| formula | symmetry | system | functional | net spin magnetization summed over all F sites [electrons] | net spin magnetization summed over all Mg sites [electrons] | net spin magnetization summed over all O sites [electrons] | net spin magnetization summed over all Sc sites [electrons] |
|---|---|---|---|---|---|---|---|
| MgO | Fm-3m | F on O's site next to Sc on Mg's site, charge +1, spin 1/2, about C2v symmetry | r²SCAN on HSE06 geometries | 0.04 | 0.06 | 0.15 | 0.74 |